Simulation summary

GGA-PBEsol predicts that ordered In₀.₅Al₀.₅Sb (P4̄m2) (under 2 GPa pressure) (remark: without LO-TO splitting) has a top optical phonon of 320 cm-1.
PET-MAD-S 1.6 (machine-learned potential) predicts that a 2D form of ReNbS₄ has an energy of formation of -0.9 eV/atom.
DFT-LDA predicts that cubic double perovskite TaPb₂ScO₆ has a volume of 13 Å³/atom.
GGA-PBE gives Nb₂TaN₃ (Amm2) (under uniaxial strain of +3% in the [010] direction) a calculated band gap of 0.0 eV.
GGA-PBEsol gives Al₂ScLuO₆ (P4/mmm) a volume of 10 Å³/atom.
r2SCAN meta-GGA gives WSiC₂ (I4̄2d) ((001) biaxial strain, ε = -2%) a density of states within about 0.2 eV of the Fermi level of 0.592 states/eV per atom.
GGA-PBE gives manganese distannide (I4/mcm) (under uniaxial strain of -0.5% in the [100] direction) a net moment of 0.7 μB/atom.
PET-MAD-S 1.6+D3(BJ) (machine-learned potential) gives Al₂Sc₂YN₅ (R3m) ((0001) biaxial strain, ε = -2%) a volume of 10 Å³/atom.
revTPSS predicts that MoTaCN (P3m1) (+1.2% shear, axes [0001] and [11̄00]) has a density of states within about 0.2 eV of the Fermi level of 0.263 states/eV per atom and a mean Fermi velocity of 3.616 10⁵ m/s.
PBE+U gives MnCaSiO₅ (C2/c) an energy of formation of -2.8 eV/atom.
GGA-PBE predicts that a 2D form of PtZrS₄ has a calculated band gap of 0.8 eV.
SevenNet-l3i5 (machine-learned potential) predicts that ordered Ta₀.₄Nb₀.₆N (P6̄m2) ((0001) biaxial strain, ε = -2.4%) has a volume of 11 Å³/atom.
GGA-PBEsol predicts that Al₇N₂P₃As₂ (Imm2) has a volume of 18 Å³/atom.
GGA-PBEsol gives AlZr₆Sb (C2/m) ((001) biaxial strain, ε = -2%) a lattice constant a of 10.00 Å, a lattice constant b of 4.145 Å, a lattice constant c of 8.856 Å, a density of 6.940 g/cm³, a mean distance to the nearest neighbour of 2.994 Å and a shortest distance from Sb to its first shell of neighbours of 3.066 Å.
SevenNet-l3i5 (machine-learned potential) predicts that PtCoFe₆ (P4/mmm) has an elastic constant C44 of 96.25 GPa.
GGA-PBE gives AlFe₂Mo (I4/mmm) ((001) biaxial strain, ε = -1.5%) a lattice constant a of 4.130 Å, a lattice constant c of 5.828 Å, a density of 7.836 g/cm³, a mean distance to the nearest neighbour of 2.528 Å, a shortest distance from Mo to its first shell of neighbours of 2.528 Å and a longest distance from Mo to its first shell of neighbours of 2.528 Å.
GGA-PBE gives a sheet of TaMoS4 (+3% biaxial strain in its plane) a density of states within about 0.2 eV of the Fermi level of 0.402 states/eV per atom, an energy relative to the unstrained cell of 25.66 meV/atom and a mean in-plane stress, positive in tension of 4.151 N/m.
GGA-PBE gives alpha-MnTe (P63/mmc) (-3% biaxial strain in the (0001) plane, other dimensions held) (remark: doubtful) a density of states within about 0.2 eV of the Fermi level of 0.139 states/eV per atom.
GGA-PBE gives NbZrSi₂ (Pmmm) (under 10 GPa pressure) (remark: without LO-TO splitting) a top optical phonon of 412 cm-1.
GGA-PBEsol predicts that YLiSi (P-62m) (-3.6% biaxial strain in the (0001) plane) has a strain normal to the (0001) plane of 2.320 %.
r2SCAN meta-GGA gives MgSnSi2O7 (C2) a volume of 11 Å³/atom.
GFN1-xTB (tight binding) predicts that CSi₁₁ (Cm) has a calculated band gap of 0.0 eV.
GGA-PBEsol predicts that SnSi2 (P6/mmm) has a volume of 19 Å³/atom.
AM05 gives GeMn2O4 (Fd-3m) (remark: not the ground state; doubtful) a density of states within about 0.4 eV of the Fermi level of 0.207 states/eV per atom and a spin polarisation near the Fermi level of 54.85 %.